DFT results

We ran DFT-PBEsol on B6N5As [Pmm2] (remark: without LO-TO splitting) and found that its maximum zone-center phonon frequency (no LO-TO splitting) is 1133 cm⁻¹.
When NaFeS3 [R-3] (+2% biaxial strain in the (0001) plane) is calculated with DFT-PBEsol (remark: without LO-TO splitting), the maximum zone-center phonon frequency (no LO-TO splitting) is 413 cm⁻¹.
We ran BEEF-vdW on CaMg [Pm-3m] (remark: without LO-TO splitting) and found that its maximum zone-center phonon frequency (no LO-TO splitting) is 206 cm⁻¹.
When ordered AlTlS0.5Se1.5 [P3m1] is calculated with MACE-MPA-0 (machine-learned potential) (remark: without LO-TO splitting), the maximum zone-center phonon frequency (no LO-TO splitting) is 334 cm⁻¹.
When bismuth disulfide (BiS2) [C2/c] is calculated with DFT-HSE06 (remark: without LO-TO splitting), the maximum zone-center phonon frequency (no LO-TO splitting) is 482 cm⁻¹.
When Sc2AlHg [Fm-3m] is calculated with DFT-PBEsol (remark: without LO-TO splitting), the maximum zone-center phonon frequency (no LO-TO splitting) is 259 cm⁻¹.
When Ag2ZnSiS4 [I-42m] is calculated with DFT-r2SCAN (remark: without LO-TO splitting), the maximum zone-center phonon frequency (no LO-TO splitting) is 510 cm⁻¹.
When corundum vanadium(III) oxide [R-3c] ((10-10) in-plane biaxial strain of -2%) is calculated with DFT-r2SCAN (remark: doubtful; without LO-TO splitting), the maximum zone-center phonon frequency (no LO-TO splitting) is 584 cm⁻¹.
We ran DFT-HSE06 on TiIn [P4/mmm] (remark: without LO-TO splitting) and found that its maximum zone-center phonon frequency (no LO-TO splitting) is 236 cm⁻¹.
When Co1 Ni1 [Pm-3m] is calculated with PET-OMat-S (machine-learned potential) (remark: without LO-TO splitting), the maximum zone-center phonon frequency (no LO-TO splitting) is 230 cm⁻¹.
When Sc4Sb3Se [Pmm2] is calculated with DFT-PBEsol (remark: without LO-TO splitting), the maximum zone-center phonon frequency (no LO-TO splitting) is 285 cm⁻¹.
We ran DFT-PBEsol on Pd1 Y3 Zn2 [P-3m1] (remark: without LO-TO splitting) and found that its maximum zone-center phonon frequency (no LO-TO splitting) is 173 cm⁻¹.